Calculated properties

PBEsol predicts that TaNbW2 (F-43m) has a formation energy per atom of -0.07 eV per atom.
SCAN predicts that SnGeSiSe₆ (Cc) (remark: doubtful: it includes the strain energy of another functional's geometry) has a formation energy per atom of -0.32 eV per atom.
rVV10 predicts that HfTi3AlN3 (P-6m2) has a formation energy per atom of -1.48 eV per atom.
LDA predicts that MgHfO₃ (P4mm) has a formation energy per atom of -3.24 eV per atom.
PBE+U gives Cs₄CrSbO₅ (Cm) a formation energy per atom of -1.79 eV per atom.
SevenNet-0 (machine-learned potential) gives TiWB3 (Cmcm) a formation energy per atom of -0.68 eV per atom.
PBE predicts that Al₃P₂As (Imm2) has a formation energy per atom of -0.58 eV per atom.
PBE gives WMoO₄ (Cmmm) (remark: doubtful: it includes the strain energy of another functional's geometry) a formation energy per atom of -1.88 eV per atom.
revPBE predicts that CdCuF₃ (P2/m) (remark: doubtful: it includes the strain energy of another functional's geometry) has a formation energy per atom of -1.63 eV per atom.
PET-OMat-S (machine-learned potential) gives GaAlNP (P3m1) a formation energy per atom of -0.51 eV per atom.
PBEsol predicts that InBP2 (P3m1) has a formation energy per atom of 0.15 eV per atom.
MACE-MPA-0 (machine-learned potential) gives NaInS₂ (R-3m) a formation energy per atom of -0.88 eV per atom.
PBEsol+D3(BJ) predicts that Al₄TeSe₂S (P3m1) (remark: doubtful: it includes the strain energy of another functional's geometry) has a formation energy per atom of -0.54 eV per atom.
PBE predicts that BAlAsSb (Pm) has a formation energy per atom of 0.17 eV per atom.
PBEsol gives ZrSiO₄ (F-43m) a formation energy per atom of -3.06 eV per atom. Experiment gives ZrSiO4 (phase not stated) a formation enthalpy of -2033.4 kJ/mol (298 K).
r2SCAN gives Li₂PbNb₂O₇ (I4/mmm) a formation energy per atom of -2.53 eV per atom.
PBE predicts that TaMoCSn (Pmm2) has a formation energy per atom of 0.86 eV per atom.
revPBE predicts that SiC (P6₃/mmc) (remark: doubtful: it includes the strain energy of another functional's geometry) has a formation energy per atom of 0.53 eV per atom. When SiC (phase not stated) is measured, the formation enthalpy is -66.98 kJ/mol, or -0.3471 eV/atom (298 K).
PBEsol predicts that Zn₅Se₂Te₃ (I-4m2) has a formation energy per atom of -0.49 eV per atom.
PET-OMat-S (machine-learned potential) gives AgInSTe (I2₁2₁2₁) a formation energy per atom of -0.35 eV per atom.
PBEsol predicts that In₂AlNP₂ (P3m1) has a formation energy per atom of -0.15 eV per atom.
PBE gives Y₂ScAlO₆ (P-6m2) a formation energy per atom of -3.39 eV per atom.
r2SCAN predicts that Sc₂BiAlO₆ (P-6m2) has a formation energy per atom of -2.75 eV per atom.
LDA gives TaWMoAsP₂ (Cm) a formation energy per atom of -0.60 eV per atom.
LDA predicts that Sr₂ZrSnO₆ (Amm2) (remark: doubtful: it includes the strain energy of another functional's geometry) has a formation energy per atom of -3.15 eV per atom.
MACE-MPA-0 (machine-learned potential) gives Ag₂Cu₇Sn₃ (P3m1) a formation energy per atom of 0.08 eV per atom.
PBEsol gives SnBiSbS₄ (I-4m2) a formation energy per atom of -0.29 eV per atom.
PBEsol predicts that Ti₃Cr₃Al₂C₄ (P-3m1) has a formation energy per atom of -0.50 eV per atom.
MACE-MPA-0 (machine-learned potential) gives Zn₃CdSnSiO₈ (R3m) a formation energy per atom of -1.73 eV per atom.
PBE gives MgHgO₂ (P3m1) a formation energy per atom of -1.36 eV per atom.
PBE predicts that MgV₂O₆ (Fm-3m) has a formation energy per atom of -2.08 eV per atom. Experiment gives MgV2O6 (C2/m) a formation enthalpy of -2208.3 kJ/mol (298 K).
PBEsol predicts that Cs₄GaPCl₁₂ (R-3m) has a formation energy per atom of -1.44 eV per atom.